Sc2HfTaOs4 in R-3m, No. 166, (11-20)-oriented surface by DFT-r2SCAN → surface energy 2.8 J/m2
CuZn2GaTe4 in I-42m, No. 121, (001)-oriented surface by r2SCAN+rVV10 → surface energy 0.6 J/m2
La6Pd16In7 in Fm-3m, (311) surface by DFT-r2SCAN → surface energy 1.1 J/m2
orthorhombic strontium stannate in Pnma, No. 62, (012)-oriented surface by DFT-r2SCAN → surface energy 1.5 J/m2
Zn8Be8Ge16PN31 in P1, No. 1, (101)-oriented surface by DFT-r2SCAN → surface energy 1.9 J/m2
NiSi3 in P21/m, No. 11, (11-3)-oriented surface, spin polarization neglected by r2SCAN+rVV10 → surface energy 1.2 J/m2
Mg10Sb2Te7 in C2, (23-1) surface by r2SCAN+rVV10 → surface energy 0.5 J/m2
Zr3WRe5 in Cmcm, No. 63, (310)-oriented surface by DFT-r2SCAN → surface energy 2.9 J/m2